Calculated properties

crystal	symmetry	system	functional	calculated band-gap energy [eV]
TiIrCo2Si4	Pm	at 12 GPa	GGA-PBE	0.00